1. Heusler MnFe2Ge(110), d_slab = 7.9 Å: PBEsol (remark: doubtful) magnetic moment 0.39 μB per atom
2. silver nickelate, film with its surfaces parallel to the (001) planes, with a thickness of about 7 Å, orientation given in the ordered crystal's own axes: r²SCAN magnetic moment 0.25 μB per atom